DFT results

| compound | space group | system | theory | remark | result |
|---|---|---|---|---|---|
| ordered InSbSe0.5Te2.5 | Cm | neutral Te on the In site (Te_In) (6-fold site), cell size N_atoms = 30 | r2SCAN+D3(BJ) | - | density of states within about 0.4 eV of the Fermi level 0.260 states/eV per atom |
| Ta7Mo | I4/mmm | (100) surface, 6.9 Å film | SevenNet-0 (machine-learned potential) | - | surface energy 2.4 J/m² |
| Zn2CdSTe2 | C222 | - | DFT-r2SCAN | - | volume 25 Å³ per atom |
| Cu6Ag | Immm | (010) surface, film 8.7 angstroms in thickness | EAM (force field) | - | surface energy 1.3 J/m² |
| SnTiSe2Te2 | P2/m | - | rVV10 | - | volume 28 Å³ per atom |
| Sr4CrFeO6 | C2/m | - | MACE-MPA-0 (machine-learned potential) | not the ground state | elastic Debye temperature 407.8 K |
| MnSc2Mg2S6 | C2/m | (110) surface, film 10.4 angstroms in thickness | DFT-PBEsol | - | largest spin moment on one atom 4.155 μB |
| Zr3Ta2AlC2 | P3m1 | (11-20) surface, 4.7 Å film | DFT-r2SCAN | - | surface energy 2.3 J/m² |
| InAl7PAs7 | Cm | neutral P-on-As antisite (site 2 of 5), 32-atom cell, from the pure elements | PBEsol+D3(BJ) | doubtful: it includes the strain energy of another functional's geometry | defect formation energy -0.2 eV |
| NpOSe | P4/nmm | - | PBEsol+U | doubtful | density of states within about 0.4 eV of the Fermi level 0.826 states/eV per atom; spin polarisation near the Fermi level 66.11 % |
| SnGa5Ti4 | P4/m | - | HSEsol | - | density of states within about 0.2 eV of the Fermi level 0.297 states/eV per atom |
| La2MgN2 | I4/mmm | (110) surface, film 10.6 angstroms in thickness | DFT-PBEsol | - | density of states within about 0.2 eV of the Fermi level 0.491 states/eV per atom |